EuRbI$_3$ (No. 63) / r2SCAN+U / Θ$_{CW}$: -0.43 K
Pt$_4$PdRh$_3$ (No. 139) / r2SCAN meta-GGA / Θ$_{CW}$: 433 K